Relaxed structures from a DFT study of an In vacancy near the interface of HfO2 on In-terminated InAs(001)

They can include metastable forms and reference structures, such as a clean host or a free molecule. Learned potentials proposed many of the starting structures, and made any amorphous part.

A periodic cell (As40H2Hf42In47O95, net moment 1 μB), relaxed in r2SCAN:
226
Lattice="12.2171 0 0 0 12.2171 0 -0.5656 0.4822 28.2393" pbc="T T T"
In 11.884 2.655 0.21
In 8.537 7.066 0.541
In 2.916 5.929 0.621
As 11.578 9.404 0.578
In 9.038 11.916 0.564
In 2.749 0.066 0.705
As 4.463 1.78 1.659
As 1.078 4.438 1.73
As 7.345 4.883 1.7
As 4.466 7.747 1.702
As 7.141 10.715 1.815
As 10.297 1.531 1.903
As 1.078 10.598 1.904
In 8.937 8.977 2.866
In 8.698 3.164 3.214
In 2.758 9.061 3.235
In 5.676 0.158 3.302
In 2.821 3.017 3.26
In 5.861 6.258 3.388
In 11.891 12.222 3.44
In 12.136 5.776 3.604
As 10.254 10.594 4.71
As 7.286 1.608 4.835
As 4.25 4.677 4.803
As 7.454 7.78 4.815
As 4.237 10.704 4.787
As 1.241 1.596 4.858
As 10.256 4.561 4.889
As 1.233 7.632 4.867
In 11.863 9.23 6.315
In 5.862 9.274 6.318
In 2.763 12.25 6.349
In 8.837 12.225 6.282
In 11.925 3.088 6.408
In 5.783 3.168 6.352
In 2.79 6.143 6.433
In 8.843 6.228 6.405
As 10.386 1.521 7.854
As 4.255 1.622 7.877
As 1.196 4.68 7.949
As 7.308 4.691 7.902
As 4.335 7.737 7.873
As 10.424 7.7 7.918
As 1.25 10.701 7.857
As 7.37 10.756 7.928
In 8.92 3.167 9.332
In 2.765 3.164 9.445
In 2.817 9.237 9.436
In 11.95 12.231 9.378
In 5.808 12.327 9.381
In 5.821 6.242 9.462
In 11.952 6.259 9.52
In 8.92 9.212 9.476
As 7.386 1.659 10.82
As 1.204 1.605 10.898
As 10.349 4.73 10.959
As 4.239 4.775 10.991
As 7.352 7.733 11.042
As 10.569 10.651 10.983
As 4.367 10.759 10.955
As 1.286 7.794 11.059
In 8.89 12.222 12.213
In 5.937 3.278 12.321
In 11.888 3.157 12.396
In 2.796 12.325 12.371
In 8.88 6.241 12.612
In 5.926 9.336 12.618
In 2.76 6.3 12.654
In -0.054 9.345 12.775
As 4.447 1.661 13.69
As 10.189 1.657 13.748
As 1.218 4.563 14.028
As 7.698 10.764 13.984
As 7.288 4.679 14.139
As 10.547 7.641 14.167
As 4.266 7.935 14.191
As 1.498 11.048 14.248
In 5.996 12.374 15.132
In 11.821 0.44 15.329
In 3.096 3.199 15.273
In 8.527 2.76 15.508
In 11.534 5.569 15.534
In 5.574 6.105 15.539
In 9.46 9.39 15.797
In 3.243 9.722 15.971
O 11.103 10.785 16.036
O 10.086 4.168 16.139
O 3.901 4.929 16.146
O 5.13 10.845 16.249
O 6.671 1.725 16.457
O 2.767 1.761 16.671
O -0.13 2.011 16.807
H 8.197 9.338 16.964
O 9.43 1.757 17.188
O 1.603 9.26 17.337
O 10.905 8.374 17.564
O 11.809 5.396 17.717
O 5.645 6.356 17.695
O 8.449 6.575 17.685
Hf -0.225 10.138 17.746
Hf 10.73 3.264 17.843
O 4.163 9.067 17.841
Hf 1.47 1.718 18.059
Hf 3.908 5.32 18.165
Hf 5.696 10.405 18.195
Hf 5.846 1.854 18.296
O 0.827 11.954 18.273
O 4.722 3.406 18.37
Hf 10.258 6.746 18.525
O 7.55 11.433 18.493
O 4.924 12.325 18.532
O 10.145 10.92 18.577
O 2.309 3.954 18.653
O 2.313 6.569 18.727
Hf 9.094 0.528 18.779
Hf 7.103 6.858 19.038
O 6.936 8.928 19.01
Hf 2.62 8.693 19.123
O 0.131 3.129 19.212
O 9.761 4.628 19.172
O 7.564 2.061 19.285
Hf 0.797 5.216 19.484
O 2.598 1.279 19.71
O 10.052 2.156 19.658
O 0.494 9.653 19.688
Hf 8.673 9.997 19.714
O 2.941 10.61 19.794
O 9.051 7.811 19.885
O 11.778 6.916 19.992
O 7.265 5.117 20.127
O 4.382 5.133 20.165
O 4.384 7.912 20.207
Hf 3.453 3.256 20.335
Hf 8.49 3.524 20.34
O 5.382 10.501 20.264
Hf 1.263 11.548 20.399
O 11.776 0.379 20.547
O 5.033 1.938 20.486
Hf 4.274 12.163 20.504
O 9.038 11.878 20.671
Hf 11.593 2.43 21.11
O 2.153 5.03 21.078
O 1.859 7.899 21.153
O 10.258 9.587 21.221
Hf -0.037 8.474 21.293
O -0.254 4.585 21.404
Hf 3.5 6.585 21.528
O 6.915 7.365 21.479
Hf 5.645 8.972 21.526
O 7.721 9.826 21.716
O 1.344 2.612 21.788
O 2.678 12.205 21.861
O 5.847 12.399 21.945
O 9.766 3.286 21.995
Hf 8.903 8.031 22.038
Hf 10.577 11.591 22.044
O 7.002 3.336 22.06
O 8.895 5.911 22.103
O 0.412 10.528 22.165
Hf 6.932 5.362 22.332
O 3.788 3.007 22.379
O 5.07 5.792 22.648
O 11.31 1.222 22.727
Hf 5.554 2.005 22.651
O 10.876 7.48 22.653
O 4.145 8.248 22.731
Hf 10.618 5.194 22.809
Hf 1.47 4.529 22.955
Hf 2.369 1.499 23.221
Hf 7.207 11.471 23.232
O 9.03 12.453 23.21
O 5.649 10.157 23.272
O 2.824 5.875 23.478
Hf 9.846 2.038 23.903
O 0.151 5.752 23.856
O 8.665 8.111 24.007
O 10.754 10.689 23.969
O 4.102 1.056 24.116
O 11.179 3.598 24.095
O 6.737 1.122 24.152
Hf 0.679 10.646 24.339
O 1.151 0.45 24.399
O 1.896 3.18 24.385
O 6.886 5.361 24.4
Hf 4.298 9.25 24.547
O 0.357 8.634 24.604
O 9.876 5.777 24.699
Hf 4.737 6.059 24.65
O 2.673 10.454 24.753
O 8.459 3.082 24.912
O 5.913 7.894 24.931
Hf 10.615 7.875 24.856
O 7.913 10.642 24.984
O 3.438 7.555 25.364
O 10.619 1.082 25.501
O 4.26 4.298 25.514
Hf 11.623 4.841 25.732
Hf 7.549 8.688 25.732
Hf 1.447 7.299 25.785
Hf 9.84 11.247 25.788
Hf 8.328 4.964 25.912
Hf 7.092 1.861 26.015
O 5.059 10.485 26.03
Hf 3.951 12.273 26.01
O 1.454 5.312 26.119
O 9.759 9.194 26.111
O -0.146 11.227 26.127
Hf 0.315 1.042 26.247
O 11.6 6.844 26.244
Hf 2.552 3.616 26.326
O 2.447 1.497 26.582
O 0.286 3.16 26.611
O 8.339 0.522 26.73
O 5.37 1.197 26.684
O 8.198 6.855 26.698
H 5.4 6.257 26.797
O 6.994 3.71 26.94
O 10.074 4.354 26.988
O 1.666 7.854 27.565
O 6.878 8.981 27.627
In 5.338 4.752 27.797
O 3.413 11.46 27.82
O 3.241 4.606 28.017
O 10.051 11.166 27.991
O 0.204 1.17 28.232
In 5.054 10.052 28.179

A periodic cell (As40H2Hf42In47O95, charge +1), relaxed in r2SCAN:
226
Lattice="12.2171 0 0 0 12.2171 0 -0.5656 0.4822 28.2393" pbc="T T T"
In 5.715 9.628 0.041
H 4.513 5.299 0.075
In 3.347 0.663 0.348
In 5.748 3.526 0.291
In 11.809 3.114 0.379
In 8.666 6.94 0.462
In 9.339 12.022 0.499
In 3.093 6.328 0.719
As 10.701 8.097 1.567
As 1.248 4.728 1.757
As 7.417 4.967 1.768
As 7.404 10.822 1.772
As 4.359 8.245 1.932
As 10.662 1.483 1.996
As 4.668 1.824 2.232
In 11.885 6.386 3.184
In 8.967 3.262 3.275
In 9.064 9.271 3.26
In 2.552 9.738 3.35
In 2.78 3.269 3.401
In 5.864 6.502 3.363
In 0.31 11.948 3.373
In 6.071 0.068 3.532
As 10.497 4.787 4.798
As 4.346 4.872 4.822
As 1.282 7.843 4.761
As 10.515 10.885 4.809
As 1.322 1.684 4.895
As 7.515 1.768 4.912
As 7.488 7.887 4.885
As 4.384 10.868 4.953
In 5.883 3.31 6.338
In 9.052 0.201 6.391
In 2.909 0.25 6.437
In 12.01 3.261 6.358
In 8.966 6.286 6.359
In 2.813 6.373 6.351
In 5.938 9.346 6.442
In 11.984 9.316 6.351
As 10.552 1.714 7.924
As 4.393 1.801 7.938
As 1.298 4.828 7.902
As 7.407 4.808 7.894
As 4.374 7.822 7.92
As 10.489 7.795 7.909
As 1.366 10.833 7.863
As 7.502 10.884 7.936
In 8.985 3.278 9.346
In 5.9 0.194 9.387
In 2.825 3.31 9.439
In -0.159 12.324 9.391
In 5.878 6.309 9.457
In 12.011 6.339 9.488
In 2.865 9.339 9.454
In 8.993 9.291 9.474
As 7.463 1.744 10.822
As 1.289 1.708 10.899
As 10.417 4.819 10.96
As 4.306 4.856 11.014
As 7.416 7.794 11.026
As 10.655 10.717 10.972
As 4.435 10.84 10.953
As 1.337 7.855 11.052
In 8.973 12.291 12.166
In 5.988 3.328 12.317
In 11.925 3.214 12.378
In 2.83 12.375 12.356
In 2.787 6.348 12.644
In 8.926 6.295 12.597
In 5.943 9.348 12.58
In -0.024 9.363 12.762
As 4.494 1.687 13.663
As 10.236 1.697 13.741
As 7.704 10.836 13.902
As 1.229 4.612 14.026
As 7.346 4.703 14.133
As 10.561 7.68 14.179
As 4.299 7.959 14.18
As 1.523 11.069 14.229
In 5.981 12.362 15.111
In 3.069 3.165 15.215
In 11.826 0.412 15.299
In 8.521 2.728 15.485
In 11.502 5.56 15.512
In 5.592 6.094 15.486
In 9.337 9.499 15.63
In 3.23 9.721 15.928
O 11.044 10.789 16.037
O 10.07 4.136 16.14
O 3.915 4.896 16.067
O 5.156 10.809 16.227
O 6.681 1.695 16.446
O 2.733 1.71 16.61
O -0.151 1.987 16.793
H 8.242 9.301 16.953
O 9.41 1.69 17.19
O 1.568 9.241 17.298
O 10.915 8.314 17.608
O 11.781 5.355 17.698
O 5.609 6.321 17.66
O 8.419 6.511 17.665
Hf -0.289 10.068 17.706
Hf 10.704 3.209 17.818
O 4.13 9.032 17.806
Hf 1.456 1.691 18.012
Hf 3.867 5.273 18.063
Hf 5.678 10.348 18.167
Hf 5.835 1.806 18.261
O 4.691 3.351 18.318
O 0.786 11.926 18.275
Hf 10.223 6.692 18.507
O 7.531 11.371 18.519
O 4.909 12.275 18.496
O 2.272 3.892 18.552
O 10.123 10.878 18.627
O 2.282 6.518 18.694
Hf 9.073 0.473 18.783
Hf 7.067 6.791 19
O 6.899 8.862 19.01
Hf 2.576 8.656 19.061
O 0.096 3.088 19.214
O 9.739 4.565 19.165
O 7.54 2.002 19.272
Hf 0.763 5.15 19.422
O 2.587 1.257 19.674
O 10.019 2.091 19.658
O 0.463 9.586 19.661
Hf 8.636 9.934 19.715
O 2.909 10.561 19.742
O 9.019 7.759 19.877
O 11.741 6.82 19.993
O 4.342 5.098 20.056
O 7.23 5.056 20.098
Hf 3.452 3.21 20.234
O 4.325 7.888 20.192
O 5.342 10.444 20.244
Hf 8.461 3.471 20.316
Hf 1.216 11.483 20.324
O 5.022 1.892 20.447
Hf 4.236 12.109 20.449
O 11.732 12.509 20.586
O 8.977 11.833 20.744
O 2.121 4.892 20.993
Hf 11.521 2.373 21.099
O 1.823 7.823 21.139
O 10.216 9.517 21.245
Hf -0.075 8.377 21.252
Hf 3.45 6.483 21.42
O -0.294 4.516 21.455
O 6.877 7.29 21.476
Hf 5.607 8.885 21.486
O 7.66 9.756 21.703
O 1.232 2.493 21.798
O 2.63 12.122 21.807
O 5.794 12.344 21.904
O 9.701 3.244 22.009
O 6.98 3.267 22.032
Hf 8.873 7.952 22.036
O 8.88 5.853 22.081
O 0.406 10.418 22.14
Hf 10.553 11.512 22.052
O 3.691 2.919 22.31
Hf 6.911 5.287 22.294
O 5.003 5.562 22.491
Hf 5.499 1.961 22.598
O 11.132 1.18 22.694
O 10.854 7.417 22.687
O 4.237 7.998 22.782
Hf 1.409 4.421 22.873
Hf 10.559 5.108 22.86
Hf 7.133 11.394 23.131
Hf 2.316 1.392 23.156
O 5.555 10.093 23.224
O 2.748 5.798 23.352
O 9.018 12.226 23.419
Hf 9.731 1.973 23.914
O 0.119 5.592 23.909
O 4.075 1.014 24.046
O 8.597 8.074 23.996
O 10.825 10.612 24
O 6.726 1.106 24.08
O 11.047 3.497 24.192
Hf 0.721 10.524 24.218
O 1.742 3.05 24.347
O 6.814 5.349 24.347
O 0.964 12.586 24.257
Hf 4.635 6.11 24.413
Hf 4.273 9.179 24.549
O 0.338 8.566 24.625
O 9.815 5.727 24.722
O 2.725 10.508 24.667
O 8.378 3.065 24.945
Hf 10.541 7.836 24.861
O 5.814 7.801 25.024
O 7.721 10.575 24.954
O 3.302 7.523 25.271
O 10.607 0.956 25.429
O 4.204 4.534 25.498
Hf 9.598 11.236 25.566
Hf 11.555 4.771 25.772
Hf 7.462 8.636 25.768
Hf 8.171 4.911 25.917
Hf 1.371 7.241 25.858
Hf 3.931 12.127 25.897
Hf 6.987 1.834 25.99
Hf 0.325 1.096 26.099
Hf 2.595 3.626 26.139
O 9.663 9.216 26.054
O 5.027 10.353 26.052
O 11.539 6.791 26.246
O 0.132 11.108 26.19
O 2.394 1.353 26.343
O 1.408 5.238 26.274
O 5.27 1.149 26.602
O 8.108 6.808 26.619
O 8.243 0.498 26.677
O 0.141 3.023 26.775
O 6.828 3.669 26.983
O 9.981 4.43 27.047
O 1.626 8.014 27.539
O 6.903 8.924 27.686
O 10.32 11.418 27.659
O 3.497 11.562 27.82
O 3.314 3.247 27.897
As -0.179 10.996 27.981
O 0.479 0.486 28.104

A periodic cell (As40H2Hf42In47O95, charge +1), relaxed in r2SCAN:
226
Lattice="12.2171 0 0 0 12.2171 0 -0.5656 0.4822 28.2393" pbc="T T T"
O 0.819 0.74 0.057
In 11.906 2.712 0.273
In 9.17 11.866 0.46
In 2.924 5.968 0.57
In 8.649 7.155 0.594
In 2.833 0.097 0.771
As 4.526 1.841 1.654
As 1.115 4.482 1.732
As 7.44 4.942 1.709
As 4.508 7.735 1.67
As 1.146 10.586 1.776
As 7.206 10.77 1.759
As 10.287 1.518 1.865
In 8.823 9.004 2.976
In 8.706 3.156 3.213
In 2.795 9.067 3.164
In 5.724 0.184 3.279
In 2.84 3.023 3.256
In 11.922 12.19 3.32
In 5.865 6.232 3.378
In -0.07 5.811 3.6
As 10.299 10.594 4.67
As 4.258 10.715 4.737
As 1.237 1.565 4.798
As 7.307 1.613 4.843
As 4.255 4.674 4.805
As 1.266 7.666 4.834
As 10.278 4.561 4.868
As 7.405 7.751 4.857
In 11.884 9.226 6.303
In 5.833 9.29 6.328
In 2.771 12.248 6.31
In 8.866 12.213 6.264
In 11.94 3.067 6.374
In 5.787 3.165 6.358
In 2.792 6.157 6.42
In 8.862 6.212 6.407
As 10.398 1.519 7.84
As 1.26 10.709 7.839
As 4.249 1.615 7.864
As 1.198 4.672 7.922
As 7.311 4.691 7.901
As 4.324 7.742 7.88
As 10.432 7.704 7.905
As 7.377 10.759 7.912
In 8.921 3.158 9.323
In 2.76 3.162 9.434
In 2.804 9.239 9.438
In 11.957 12.23 9.369
In 5.806 12.323 9.37
In 5.817 6.241 9.46
In 11.95 6.244 9.504
In 8.917 9.21 9.466
As 7.382 1.656 10.813
As 1.198 1.605 10.898
As 10.342 4.726 10.953
As 4.232 4.772 10.987
As 7.35 7.73 11.038
As 10.569 10.649 10.976
As 4.358 10.761 10.953
As 1.272 7.787 11.053
In 8.9 12.23 12.201
In 5.934 3.276 12.316
In 11.875 3.154 12.394
In 2.78 12.319 12.375
In 8.872 6.236 12.614
In 2.748 6.297 12.65
In 5.904 9.318 12.608
In -0.074 9.325 12.775
As 4.433 1.662 13.684
As 10.176 1.657 13.764
As 1.192 4.569 14.03
As 7.665 10.785 13.959
As 7.283 4.664 14.146
As 10.516 7.646 14.19
As 4.249 7.932 14.199
As 1.474 11.039 14.255
In 5.966 12.381 15.141
In 11.802 0.433 15.344
In 3.069 3.195 15.259
In 8.506 2.734 15.534
In 11.499 5.555 15.543
In 5.557 6.09 15.53
In 9.377 9.458 15.728
In 3.222 9.726 15.976
O 3.879 4.921 16.145
O 11.039 10.807 16.081
O 10.053 4.15 16.168
O 5.128 10.839 16.261
O 6.661 1.715 16.481
O 2.736 1.758 16.661
O -0.161 2.014 16.822
H 8.213 9.361 16.999
O 9.4 1.729 17.246
O 1.575 9.273 17.355
O 10.898 8.373 17.606
O 11.782 5.387 17.731
O 5.62 6.344 17.698
O 8.43 6.567 17.701
Hf -0.27 10.124 17.762
Hf 10.699 3.254 17.867
O 4.14 9.075 17.853
Hf 1.448 1.733 18.054
Hf 3.885 5.307 18.157
Hf 5.685 10.399 18.203
Hf 5.834 1.855 18.317
O 0.792 11.967 18.295
O 4.695 3.396 18.369
Hf 10.237 6.744 18.532
O 4.908 12.322 18.54
O 7.537 11.429 18.577
O 2.278 3.936 18.653
O 2.287 6.555 18.73
O 10.13 10.94 18.682
Hf 9.078 0.533 18.856
Hf 7.073 6.842 19.039
O 6.913 8.915 19.038
Hf 2.595 8.684 19.121
O 0.101 3.121 19.239
O 9.743 4.621 19.201
O 7.541 2.062 19.332
Hf 0.773 5.205 19.488
O 2.555 1.256 19.716
O 10.03 2.155 19.709
O 0.462 9.656 19.706
Hf 8.645 9.99 19.756
O 2.914 10.592 19.817
O 9.046 7.826 19.898
O 11.761 6.898 20.009
O 7.241 5.113 20.134
O 4.351 5.117 20.166
O 4.364 7.886 20.202
Hf 3.417 3.254 20.34
O 5.35 10.492 20.267
Hf 8.473 3.531 20.378
Hf 1.247 11.57 20.372
O 4.989 1.941 20.493
Hf 4.24 12.154 20.502
O 11.728 12.563 20.6
O 8.975 11.894 20.828
Hf 11.564 2.428 21.14
O 2.127 5.012 21.088
O 1.847 7.886 21.161
Hf -0.047 8.45 21.287
O 10.244 9.587 21.3
O -0.272 4.571 21.439
Hf 3.482 6.565 21.532
O 6.901 7.344 21.492
Hf 5.619 8.945 21.503
O 7.691 9.795 21.717
O 1.305 2.588 21.82
O 2.647 12.21 21.874
O 5.832 12.41 21.906
Hf 8.892 7.995 22.043
O 6.97 3.34 22.067
O 9.748 3.272 22.05
O 8.893 5.884 22.096
Hf 10.598 11.572 22.1
O 0.445 10.511 22.19
O 3.734 3.008 22.39
Hf 6.918 5.357 22.35
Hf 5.513 2.013 22.641
O 5.046 5.75 22.651
O 10.873 7.458 22.67
O 4.152 8.219 22.733
O 11.27 1.216 22.757
Hf 10.604 5.176 22.84
Hf 1.457 4.511 22.972
Hf 7.186 11.461 23.106
O 5.617 10.182 23.226
Hf 2.337 1.485 23.253
O 2.796 5.879 23.493
O 9.082 12.323 23.494
O 0.147 5.746 23.886
Hf 9.889 2.038 23.997
O 8.665 8.086 24.005
O 4.086 1.05 24.108
O 6.738 1.146 24.088
O 11.193 3.587 24.149
O 10.9 10.724 24.067
Hf 0.784 10.618 24.274
O 1.864 3.165 24.414
O 6.892 5.366 24.411
O 1.113 0.418 24.459
Hf 4.346 9.239 24.542
O 0.38 8.639 24.599
O 9.877 5.777 24.719
Hf 4.738 6.042 24.652
O 2.743 10.476 24.708
Hf 10.617 7.872 24.844
O 8.472 3.095 24.931
O 5.927 7.878 24.913
O 7.766 10.586 24.92
O 3.461 7.555 25.363
O 10.687 1.015 25.547
O 4.266 4.271 25.465
Hf 9.583 11.3 25.555
Hf 1.473 7.279 25.735
Hf 11.626 4.861 25.768
Hf 7.546 8.634 25.752
Hf 8.329 4.967 25.945
Hf 7.032 1.887 25.966
O 9.73 9.263 26.019
O 5.059 10.463 26.044
Hf 3.942 12.243 26.01
O 1.463 5.312 26.149
O 11.605 6.87 26.247
Hf 0.368 1.126 26.328
Hf 2.598 3.631 26.332
O 0.252 11.138 26.45
O 8.264 0.523 26.646
O 2.471 1.521 26.582
O 5.343 1.196 26.658
O 0.289 3.177 26.651
O 8.24 6.863 26.727
H 5.414 6.216 26.768
O 6.98 3.714 26.938
O 10.078 4.372 27.013
O 1.672 7.898 27.505
O 6.907 8.979 27.637
O 10.201 11.266 27.693
As -0.542 10.228 27.822
O 3.442 11.477 27.836
In 5.388 4.786 27.884
O 3.285 4.644 28
In 5.084 10.056 28.19

A periodic cell (As40H2Hf42In47O95, net moment 1 μB), relaxed in r2SCAN:
226
Lattice="12.2171 0 0 0 12.2171 0 -0.5656 0.4822 28.2393" pbc="T T T"
H 4.587 5.282 0.034
In 5.713 9.652 0.02
O 1.252 0.293 0.228
In 5.749 3.534 0.224
In 11.813 3.043 0.322
In 3.367 0.7 0.439
In 8.554 6.924 0.398
As 11.803 9.599 0.446
In 9.164 12.067 0.579
In 3.128 6.252 0.7
As 1.304 4.642 1.725
As 7.441 4.941 1.761
As 10.506 7.999 1.787
As 4.454 8.148 1.881
As 7.321 10.804 1.86
As 10.657 1.461 1.972
As 4.767 1.888 2.24
In 0.594 11.711 2.289
In 12.095 6.312 3.219
In 9.006 3.256 3.273
In 2.767 9.643 3.326
In 5.907 6.448 3.372
In 2.805 3.191 3.45
In 9.004 9.465 3.478
In 6.082 0.138 3.582
As 1.201 1.476 4.621
As 10.719 11.081 4.64
As 10.545 4.802 4.772
As 4.357 4.858 4.832
As 1.339 7.901 4.769
As 7.493 7.853 4.917
As 7.583 1.783 4.956
As 4.415 10.902 4.984
In -0.12 3.159 6.215
In 9.153 0.151 6.34
In 2.803 0.278 6.337
In 5.905 3.308 6.35
In 11.958 9.423 6.269
In 9.021 6.284 6.379
In 2.844 6.372 6.361
In 5.957 9.345 6.464
As 1.298 4.789 7.839
As 10.598 1.724 7.883
As 4.361 1.773 7.874
As 7.437 4.809 7.897
As 4.388 7.827 7.936
As 10.54 7.837 7.873
As 1.373 10.838 7.853
As 7.542 10.898 7.915
In 5.899 0.198 9.343
In 9.023 3.265 9.328
In 2.84 3.308 9.405
In -0.183 6.33 9.442
In -0.143 12.338 9.38
In 5.906 6.312 9.464
In 9.016 9.295 9.461
In 2.869 9.353 9.456
As 7.466 1.745 10.794
As 1.308 1.719 10.894
As 10.436 4.829 10.943
As 4.452 10.852 10.946
As 4.313 4.853 10.999
As 1.344 7.848 11.037
As 7.436 7.808 11.029
As 10.662 10.736 10.967
In 8.962 12.294 12.171
In 5.991 3.322 12.31
In 11.938 3.221 12.375
In 2.847 12.386 12.36
In 8.939 6.294 12.598
In 2.798 6.35 12.643
In 5.959 9.364 12.591
In -0.019 9.368 12.75
As 4.502 1.695 13.683
As 10.234 1.712 13.736
As 7.721 10.838 13.927
As 1.239 4.614 14.033
As 7.337 4.712 14.13
As 10.578 7.679 14.176
As 4.303 7.968 14.184
As 1.523 11.078 14.224
In 5.991 12.366 15.133
In 3.074 3.17 15.246
In 11.825 0.43 15.307
In 8.519 2.747 15.494
In 11.514 5.563 15.53
In 5.585 6.101 15.51
In 9.375 9.475 15.675
In 3.219 9.729 15.948
O 11.066 10.794 16.034
O 10.071 4.15 16.144
O 3.909 4.907 16.089
O 5.14 10.821 16.238
O 6.665 1.706 16.462
O 2.711 1.716 16.63
O -0.161 1.993 16.807
H 8.214 9.292 16.938
O 9.399 1.717 17.186
O 1.557 9.253 17.315
O 10.893 8.333 17.601
O 11.774 5.367 17.713
O 5.599 6.335 17.674
O 8.41 6.522 17.678
Hf -0.29 10.094 17.73
Hf 10.695 3.226 17.838
O 4.111 9.05 17.823
Hf 1.439 1.691 18.044
Hf 3.853 5.287 18.096
Hf 5.658 10.366 18.189
Hf 5.818 1.813 18.286
O 4.68 3.362 18.337
O 0.773 11.933 18.3
Hf 10.217 6.71 18.521
O 7.51 11.389 18.498
O 4.882 12.287 18.518
O 2.26 3.916 18.577
O 10.1 10.882 18.595
O 2.273 6.539 18.718
Hf 9.056 0.486 18.776
Hf 7.06 6.805 19.019
O 6.888 8.88 19.007
Hf 2.56 8.674 19.091
O 0.087 3.094 19.229
O 9.728 4.581 19.177
O 7.531 2.011 19.283
Hf 0.747 5.165 19.456
O 2.583 1.288 19.698
O 10.008 2.106 19.655
O 0.445 9.598 19.685
Hf 8.623 9.95 19.716
O 2.88 10.585 19.77
O 8.996 7.762 19.884
O 11.728 6.853 20.002
O 4.339 5.119 20.078
O 7.22 5.062 20.108
O 4.31 7.916 20.21
Hf 3.442 3.218 20.265
Hf 8.455 3.475 20.338
O 5.321 10.459 20.261
Hf 1.181 11.481 20.395
O 5.018 1.896 20.462
Hf 4.209 12.124 20.48
O 11.704 12.533 20.579
O 8.973 11.832 20.696
O 2.119 4.917 21.012
Hf 11.511 2.373 21.122
O 1.805 7.847 21.155
O 10.196 9.526 21.231
Hf -0.093 8.412 21.294
O -0.301 4.545 21.439
Hf 3.438 6.515 21.441
O 6.852 7.305 21.477
Hf 5.598 8.917 21.521
O 7.652 9.771 21.715
O 1.219 2.516 21.822
O 2.596 12.143 21.838
O 5.762 12.34 21.943
O 9.712 3.243 22.006
O 6.951 3.273 22.046
Hf 8.849 7.967 22.037
O 8.849 5.856 22.092
Hf 10.51 11.528 22.062
O 0.344 10.456 22.179
O 3.688 2.924 22.323
Hf 6.88 5.292 22.3
O 4.981 5.604 22.524
Hf 5.471 1.96 22.623
O 11.194 1.166 22.738
O 10.824 7.424 22.681
Hf 10.543 5.112 22.844
O 4.192 8.051 22.79
Hf 1.395 4.451 22.885
Hf 2.249 1.396 23.226
Hf 7.131 11.429 23.212
O 5.569 10.088 23.279
O 8.974 12.352 23.297
O 2.729 5.833 23.372
O 0.097 5.629 23.909
Hf 9.82 1.933 24.01
O 8.567 8.063 24.001
O 10.704 10.609 23.991
O 4.029 1.018 24.073
O 6.66 1.075 24.135
O 11.082 3.514 24.155
O 1.798 3.112 24.331
O 6.789 5.327 24.357
Hf 0.596 10.588 24.37
O 0.969 12.619 24.415
Hf 4.592 6.105 24.459
Hf 4.217 9.196 24.566
O 9.794 5.709 24.713
O 0.29 8.57 24.662
O 2.653 10.494 24.764
O 8.382 3.028 24.941
Hf 10.526 7.805 24.867
O 5.776 7.803 25.039
O 7.81 10.597 24.984
O 3.27 7.531 25.307
O 10.59 0.971 25.586
O 4.14 4.55 25.564
Hf 7.444 8.663 25.722
Hf 11.551 4.749 25.762
Hf 9.726 11.187 25.768
Hf 8.165 4.897 25.888
Hf 1.333 7.251 25.887
Hf 3.911 12.156 25.932
Hf 6.995 1.819 26.009
O 5.029 10.375 26.049
O 9.654 9.124 26.103
Hf 2.518 3.591 26.183
O -0.194 11.114 26.181
O 1.378 5.242 26.29
O 11.51 6.767 26.265
Hf 0.324 0.888 26.429
O 2.371 1.327 26.391
O 5.256 1.19 26.624
O 8.052 6.793 26.602
O 8.236 0.489 26.734
O 0.142 2.998 26.74
O 6.824 3.67 26.979
O 9.972 4.413 27.028
O 1.601 7.964 27.597
O 6.903 8.957 27.669
O 3.28 3.257 27.942
O 9.95 11.1 27.933
O 3.56 11.597 27.88
